DFT results

HgBiSbF8 (Cm) by r²SCAN (remark: doubtful: the cell and its end members may not have kept one structure) -> energy of mixing from HgBi2F8 and HgSb2F8 in the C2/m structure 8.440 meV/atom